First-principles data

MACE-MPA-0 (machine-learned potential) predicts that Sn2ZrGeSi2N8 (space group Pm) has a formation energy from the elements of -0.5 eV atom⁻¹. PET-MAD-S 1.6 (machine-learned potential) gives Cd3SSe2 (space group Cm) a formation energy from the elements of -0.8 eV atom⁻¹. revPBE+D3(BJ) gives InS (space group R3m) (remark: doubtful: it includes the strain energy of another functional's geometry) a formation energy from the elements of -0.6 eV atom⁻¹. As measured, InS (Pnnm) has a formation enthalpy of -138.1 kJ/mol (298.15 K). SevenNet-0 (machine-learned potential) predicts that InGaAl2O6 (space group Cm) has a formation energy from the elements of -2.3 eV atom⁻¹. PBEsol gives Ag3Co7Rh2 (space group P3m1) a formation energy from the elements of 0.2 eV atom⁻¹. r²SCAN predicts that a sheet of Ga2TeSe (space group P3m1) (1 layer) (remark: doubtful: it includes the strain energy of another functional's geometry) has a formation energy from the elements of -0.5 eV atom⁻¹. MACE-MPA-0 (machine-learned potential) gives α-SnO (space group P4/nmm) (remark: doubtful: it includes the strain energy of another functional's geometry) a formation energy from the elements of -1.4 eV atom⁻¹. Experimentally, it has a formation enthalpy of -280.71 kJ/mol, or -1.4547 eV/atom (romarchite). PBE gives IrLaSi3 (space group I4mm) (remark: doubtful: it includes the strain energy of another functional's geometry) a formation energy from the elements of -0.8 eV atom⁻¹. SevenNet-l3i5 (machine-learned potential) gives Ti2HfSiO8 (space group Pm) a formation energy from the elements of -3.0 eV atom⁻¹. MACE-MPA-0+D3(BJ) (machine-learned potential) gives Hf2AsO2Br (space group P21) a formation energy from the elements of -2.3 eV atom⁻¹. PBEsol predicts that K4HfCS6 (space group Imm2) has a formation energy from the elements of -1.0 eV atom⁻¹. PBEsol gives thiospinel Co2NiS4 a formation energy from the elements of -0.6 eV atom⁻¹.